Computed values

We ran r2SCAN's bands fitted to HSE06's (with spin-orbit coupling) on full-Heusler Fe2TaAl (space group Fm-3m) (temperature: 300, bands: hse06, carriers: electrons, doping: 19) and found that its band gap used in the calculation (HSE06 with spin-orbit coupling) is 1.57 eV.
We ran r2SCAN's bands fitted to HSE06's (with spin-orbit coupling) on Se8S (space group C2) (temperature: 600, bands: hse06, carriers: holes, doping: 19) and found that its band gap used in the calculation (HSE06 with spin-orbit coupling) is 1.80 eV.
When ScInSe2 (space group R-3m) (temperature: 600, bands: hse06, carriers: holes, doping: 19) is calculated with r2SCAN's bands fitted to HSE06's (with spin-orbit coupling), the band gap used in the calculation (HSE06 with spin-orbit coupling) is 0.45 eV.
We ran r2SCAN's bands fitted to HSE06's (with spin-orbit coupling) on Rb2InGaTe4 (space group I-42m) (temperature: 600, bands: hse06, carriers: electrons, doping: 19) and found that its band gap used in the calculation (HSE06 with spin-orbit coupling) is 1.41 eV.